First-principles data

HISS gives the (010) surface of AgGaS2 (Pna21) (7.9 Å film) an ionization energy of 7.03 eV.
HSE06 predicts that the (100) surface of Pb2HgS3 (C2/m) (6.0 Å thick layer) has a mean distance to the nearest neighbour of 2.567 Å, a distance between the film's outermost nuclei of 3.759 Å and a shortest distance between two atoms of 2.394 Å.